Computed values

r²SCAN predicts that Au diffusion along the coincidence interface of Rh(111) with O-terminated α-quartz SiO₂(0001) (near-coincidence 13:4 cell, rotated through 13.9°, SiO₂ layer under -1.5% and -1.5% in-plane strain) (remark: this method missed its lab check; an idealized interface) has a segregation energy, E_seg, with respect to the most stable bulk site in Rh (negative for attraction) of -0.87 eV. PBEsol predicts that As diffusion along the coincidence interface of Rh(111) with Al-terminated α-Al2O3(0001) (matched at 3:1 surface cells, rotated by 30°, Al2O3 strained by -2.2% and -2.2%) (remark: the same calculation in r2SCAN missed its lab check; an idealized interface; the cell's two interfaces act on each other across the thin layer) has a segregation energy, E_seg, with respect to the most stable bulk site in Rh (negative for attraction) of -0.58 eV.